Compound, System, Functional, Remark, C_Q(¹⁷O) [MHz], Quadrupolar asymmetry parameter ηQ
amorphous InGaZnO4 (cooled at 270 K/ps), "O atom (bonded to 3 In and 1 Zn; 2.98 Å from the defect) at interstitial H (charge +1; as a hydroxyl; nearest metals Zn at 2.6 Å, Zn at 2.6 Å, Zn at 2.7 Å, In at 2.9 Å and Ga at 3.1 Å)", r2SCAN meta-GGA, such values missed their lab check; a learned potential made the glass, -2.90, 0.79